Calculated properties

Task: estimate the DFT-HSE06 result for an O atom (bonded to 2 Si at 1.63 to 1.64 Å with an angle of 149°; 2.0 Å from the defect's centre; at the Si/SiO2 interface at the channel's upper face) at a Si dangling bond (backed by two Si and one O) with added F (charge 0; 0.1 Å into the amorphous SiO2 from the Si/SiO2 interface at the channel's upper face) in a stack of HfO₂-on-SiO₂ bilayer on Si(001), structural model 2 (remark: one small model of the interface).
Answer: O IAO charge (ground state) -0.90 e

Task: estimate the ωB97M-V/C-PCM//B3LYP-D4 result for Si–N bond cleavage in Si(CH₃)(NH₂)₂-NHSiH₃ (SiCN cluster model) by HF₂⁻ and NH₄⁺ in aqueous solution (with 3 extra water molecules treated explicitly, 1 mol L⁻¹ preassembled etchant, via an associative pathway) (remark: this method missed its lab check; the change with temperature is unreliable; probably overstates the barrier, as another protonated group would leave first; another path, with a much lower barrier, may be taken instead; ωB97M-V's Si-N barriers are far below those from measured etch rates).
Answer: log10 of the pseudo-first-order Eyring rate constant per bond in s⁻¹ at 80 °C and 1 mol/L preassociated etchant 5.4

Task: estimate the DD-PBE0 on HSE06 geometries result for the silicon–silicon complex (SiGa–SiGa) in zinc blende gallium(III) phosphide (charge +1, spin 1/2, about C2v symmetry, nucleus: Ga with 4 P at 2.35 to 2.37 Å, 7.66 Å from the atom with the most spin, mean of 2 alike) (remark: rough, as it's sensitive to the k-mesh; the isotropic part lacks core polarization).
Answer: A_iso(⁶⁹Ga) 91.8 MHz and axial hyperfine coupling constant b of ⁶⁹Ga (with A∥ = a + 2b) 2.56 MHz

Task: estimate the ωB97M(2) with measured sublimation enthalpies and rev-vdW-DF2's formation energy of the solid result for the reaction MoOCl4(g) + 3 SiH4(g) → MoSi2(s) + SiCl4(g) + 5 H2(g) + H2O(g) (remark: the same calculation in ωB97M-V missed its lab check).
Answer: enthalpy of reaction at 298 K -5.33 eV

Task: estimate the HSE06 on r2SCAN geometries result for an O atom (bonded to 4 In; 2.94 Å from the defect) at interstitial H (charge -1; as a hydroxyl; nearest metals Ga at 2.7 Å, Zn at 2.7 Å, In at 2.8 Å, In at 3.0 Å and In at 3.2 Å) in amorphous InGaZnO_x (In/Ga/Zn molar ratio 10/1/1) (remark: such values missed their lab check; a learned potential made the glass; it may ionize in a larger cell; metals trap two of the electrons, and in HSE06 such forms are almost never as stable as charge +1; includes a lasting rearrangement of the glass).
Answer: NQCC C_Q for ¹⁷O 1.76 MHz

Q: What does harmonic transition-state theory on r2SCAN+rVV10//rev-vdW-DF2 give for the reaction CHCHCHCHC* → CHCHC* + C2H2* on Si-terminated HfSi(210) (axes b < c < a) (remark: the same calculation in rev-vdW-DF2 missed its lab check on barriers; a much lower path may exist)?
A: The log10 of the forward rate coefficient in s⁻¹ at 200 °C is -4.6, the log10 of the forward rate coefficient in s⁻¹ at 300 °C is -1.6, the log10 of the forward rate coefficient in s⁻¹ at 400 °C is 0.6 and the log10 of the reverse reaction rate per site in s⁻¹ at unit coverages and 300 °C is 0.8.

Q: What does r2SCAN on r2SCAN+rVV10 geometries give for a surface O atom (bonded to 3 Al, and to Ti of the adsorbate; 0.5 Å below the adsorbate-free surface's top heavy atom) beside intact adsorbed TiCl4 on clean amorphous Al₂O₃ surface (at a coverage of 0.90/nm²) (remark: one small patch, and a learned potential made the glass; at best metastable, as a reacted form is lower)?
A: The ground-state partial charge on O from Bader analysis is -1.54 e and the final-state partial charge on O from Bader analysis, including the charge of the core hole is -0.93 e.

Q: What does DFT-HSE06 give for an N vacancy with added OH near the interface of Si3N4 on the polar faces of GaN (a-Si₃N₄/GaN(0001) Ga-face, interface 1, 1.2 Å into the a-Si₃N₄) (remark: one site in one model; the passivant doesn't stay bonded at the defect)?
A: The spin-only total magnetic moment of the supercell, charge state +2 is 0.00 μB.

Task: estimate the DFT-r2SCAN result for In at the Σ7 (321)[-111] symmetric tilt grain boundary in fcc Cu (substituting for Cu 1.8 Å from the boundary plane, one solute atom per 0.96 nm²) (remark: this method missed its lab check).
Answer: E_seg relative to a substitutional site in bulk Cu (negative if bound) -0.45 eV

Task: estimate the DFT-HSE06 result for O on N's site near the interface of SiO2 on Si3N4 (0.5 Å into the amorphous Si3N4 from interface 2, at a site bonded to 3 Si) (remark: one site in one model; this method missed its lab check).
Answer: +1/0 CTL referenced to the VBM of amorphous Si₃N₄ 2.19 eV, Ec − E(+1/0), amorphous Si₃N₄ 2.26 eV, +1/0 CTL referenced to the VBM of amorphous SiO₂ 4.52 eV, Ec − E(+1/0), amorphous SiO₂ 2.96 eV, 0/-1 CTL referenced to the VBM of amorphous Si₃N₄ 2.65 eV and Ec − E(0/-1), amorphous Si₃N₄ 1.79 eV

Task: estimate the DFT-r2SCAN result for the magnesium–aluminum complex (MgZn–AlZn) in wurtzite zinc(II) oxide (P6₃mc, no. 186) (charge +1, Cs symmetry, local vibrational mode: the 8th highest of 9, in a phonon gap).
Answer: fractional contribution to the kinetic energy of the mode from one oxygen atom located 1.95 Å from the defect magnesium 0.02 and vibration angle of the defect's Al atom with respect to the c-axis 86 °

Task: estimate the r2SCAN on r2SCAN+rVV10 geometries result for a Zr atom (in C9H17N2Zr; bonded to 2 N and 5 C, and to Si of the surface) of the adsorbed product of the step Si-H* + ZrCp(NMe2)3 → Si-Zr(C5H5)(NMe2)2* + HNMe2 on Si(100)-(2×1), with one H on each dimer atom (coverage 0.85 per nm²) (remark: the product may have lower forms).
Answer: ground-state partial charge on Zr from Bader analysis 2.11 e, final-state partial charge on Zr from Bader analysis, including the charge of the core hole 1.87 e and Bader electron gain ΔN of the adsorbate in response to core ionization (overestimates the transferred charge) 0.44